First-principles data

| Compound | Symmetry | System | Theory | Remark | Result | expt. |
|---|---|---|---|---|---|---|
| CuAu-ordered copper indium disulfide | P-4m2 | tungsten incorporated on the indium sublattice, 1 out of 8 | SevenNet-0+D3(BJ) (machine-learned potential) | - | substitutional energy 1.2 eV | - |
| GaAl3PSb3(11-20) slab | R3m | 4.2 Å thin film | HSE03+SOC | doubtful: this k-mesh is coarse for a metal | ionisation energy 5.6 eV | - |
| barium titanium oxide | C2221 | - | SOGGA | doubtful: it includes the strain energy of another functional's geometry | formation enthalpy -3.2 eV/atom | BaTiO3 (P4mm): formation enthalpy -1659.8 kJ/mol, or -3.4405 eV/atom (298 K) |
| TiCuSb | I4/mmm | neutral native copper interstitial, 30-atom supercell, referenced to the pure elements | HSE06 | doubtful: it includes the strain energy of another functional's geometry | formation energy 1.5 eV | - |
| FrNa2Li2CuP2 | C2/m | - | PET-MAD-S 1.6 (machine-learned potential) | - | average volume per atom 26 Å^3/atom | - |
| Fe2Al3Si | Fd-3m | - | optPBE-vdW | - | formation enthalpy -0.4 eV/atom | - |
| B2 LiTl(110) slab | - | 16.9 Å thin film | mBEEF | - | electronic density of states near the Fermi level (within about 0.2 eV) 0.330 states/eV per atom | - |
| Pd8Zn2Se | P4/mmm | P substituting for Se, 1 in 4 | r2SCAN+SOC | - | electronic density of states near the Fermi level (within about 0.4 eV) 0.626 states/eV per atom | - |
| Ti2PSb | P63/mmc | - | r2SCAN | - | electronic density of states near the Fermi level (within about 0.4 eV) 0.452 states/eV per atom | - |
| AgSnSiGeTe4 | P2/m | - | r2SCAN | - | average volume per atom 27 Å^3/atom | - |
| NbGe2 | P6422 | neutral Nb-on-Ge antisite, 27-atom cell | r2SCAN+D3(BJ)-ATM | - | electronic density of states near the Fermi level (within about 0.4 eV) 0.357 states/eV per atom | - |
| VFe4Pt5 | P4/mmm | - | PBEsol | - | minimum optical phonon frequency ω_min at the Γ point (imaginary modes negative) 47.21 1/cm | - |
| silicon dioxide | C2 | - | TM | - | computed widest gap in the density of states around E_F 5.784 eV; computed HOMO-LUMO energy gap ΔE_HL 5.784 eV | SiO2 (amorphous, fused silica): band gap 9.0 eV (298 K) |
| Rb2NaRuF6 | Fm-3m | - | r2SCAN | - | electronic density of states near the Fermi level (within about 0.2 eV) 0.803 states/eV per atom; spin polarisation of the electronic states near the Fermi level -100 %; highest spin moment of any atom 0.703 μB | - |
| MgPt2In | P4/mmm | zinc incorporated on the indium sublattice, 1 out of 8 | AM05 | - | electronic density of states near the Fermi level (within about 0.4 eV) 0.278 states/eV per atom | - |
| YTi2Rh2 | I4/mmm | neutral Ti vacancy, 25-atom cell | GAM | - | electronic density of states near the Fermi level (within about 0.4 eV) 0.978 states/eV per atom | - |
| monoclinic WO3 | P21/c | - | vdW-DF2 | - | computed widest gap in the density of states around E_F 1.592 eV; computed HOMO-LUMO energy gap ΔE_HL 1.592 eV | band gap 2.6 eV |
| BaMgH4 | Cmcm | bismuth incorporated on the magnesium sublattice, 1 out of 8 | LDA | doubtful: the moment doesn't fit the electron count, so bands are partly filled on this k-mesh | computed widest gap in the density of states around E_F 0.670 eV; computed HOMO-LUMO energy gap ΔE_HL 0.000 eV | - |
| ScAuO3 | Cmmm | - | vdW-DF2 | - | computed widest gap in the density of states around E_F 0.730 eV; computed HOMO-LUMO energy gap ΔE_HL 0.730 eV | - |
| CoCr2Se4 | C2/m | (110) surface, 10.2 Å film | HISS | - | total magnetic moment per atom 1.0 Bohr magnetons per atom | - |
| Sc2Co2Si | P-1 | neutral cobalt-site vacancy, 30-atom host supercell | r2SCAN | - | electronic density of states near the Fermi level (within about 0.4 eV) 0.792 states/eV per atom | - |
| Y4ScSe7 | Cm | neutral scandium-on-yttrium antisite (site 2 of 4), 36-atom host supercell | HSE06 | - | electronic density of states near the Fermi level (within about 0.4 eV) 0.146 states/eV per atom | - |
| Pt2AgZn2(100) slab | P4/mbm | 7.3 Å thin film | PBEsol | - | surface formation energy 1.7 J/m^2 | - |
| WTiO4 | - | (110) film, about 7 Å thick ({100} on the underlying tetragonal axes), with Te for the outermost O | PBEsol | - | vacuum work function 4.6 eV | - |